{"formula": "SrLaIn4", "sg": "Imm2", "xc": "r²SCAN", "absorption of a small sphere in water (400 to 700 nm) [μm²/μm³]": 14, "absorption of a small sphere in water (700 to 1350 nm) [μm²/μm³]": 4.9}